When Bi₂MgF₁₂ (P1̄, no. 2) (T/K = 300) is calculated with r²SCAN+rVV10, the median free path ℓ of the phonons that carry heat is 14 nm, the κ-weighted median phonon speed is 1.7 km/s and the median lifetime of heat-carrying phonons is 6.8 ps.

When triclinic CaSi₂O₅ (T/K = 300) is calculated with DFT (r2SCAN), the median free path ℓ of the phonons that carry heat is 38 nm, the κ-weighted median phonon speed is 4.7 km/s and the median lifetime of heat-carrying phonons is 6.9 ps.

We ran DFT (r2SCAN) on Ca3GeO (Pnma) (at 600 K) and found that its median free path ℓ of the phonons that carry heat is 1.5 nm, its κ-weighted median phonon speed is 2.2 km/s and its median lifetime of heat-carrying phonons is 0.73 ps.

We ran DFT (r2SCAN) on CdSnGeAsP (P1, no. 1) (T/K = 300) and found that its median free path ℓ of the phonons that carry heat is 36 nm, its κ-weighted median phonon speed is 1.9 km/s and its median lifetime of heat-carrying phonons is 18 ps.

When MnPdO₄ (C2/m, no. 12) (T/K = 600) is calculated with r²SCAN+U+rVV10, the median free path ℓ of the phonons that carry heat is 46 nm, the κ-weighted median phonon speed is 4.4 km/s and the median lifetime of heat-carrying phonons is 9.1 ps.

We ran DFT (r2SCAN) on CuZn(SO₄)₂ (P2₁/c, no. 14) (T/K = 600) and found that its median free path ℓ of the phonons that carry heat is 5.2 nm, its κ-weighted median phonon speed is 2.7 km/s and its median lifetime of heat-carrying phonons is 1.9 ps.

We ran r²SCAN+rVV10 on Rb2PtCl6 (Fm-3m) (at 300 K) and found that its median free path ℓ of the phonons that carry heat is 11 nm, its κ-weighted median phonon speed is 1.5 km/s and its median lifetime of heat-carrying phonons is 7.1 ps.

When P (P3̄m1, no. 164) (T/K = 300) is calculated with r²SCAN+rVV10, the median free path ℓ of the phonons that carry heat is 130 nm, the κ-weighted median phonon speed is 4.1 km/s and the median lifetime of heat-carrying phonons is 24 ps.